First-principles data

crystal	case	theory	remark	Cl vibrational frequency (frozen host, lowest of three modes) [1/cm]	frequency of the second-lowest of the three chlorine vibrational modes with the host held fixed [1/cm]	vibration frequency of the stiffest of the three chlorine modes in a static host [1/cm]
added chlorine atom in amorphous TiSi	in one cell, at the highest saddle of the easiest endless path, with nearby atoms Ti 2.27, Ti 2.32, Ti 2.34, Ti 2.51, Si 2.60 Å away	r2SCAN	a learned potential made the glass; no mode is imaginary here, as the unstable one also moves the host	173	285	380
added chlorine atom in amorphous Ta50C25N25	in one cell, at the most stable site, with nearby atoms Ta 2.40, Ta 2.44, C 2.56, Ta 2.63, C 2.75 Å away	r2SCAN	a most stable site has a host atom moved to another place, and a lower one may have been missed; a learned potential made the glass	226	289	367